Within DFT-r2SCAN, the La-Ir-In compound LaIr₄In₆ (I4̄2m) is found to have a quadrupole coupling size (Ir) of 397 MHz and a highest NQR line (Ir) of 199 MHz.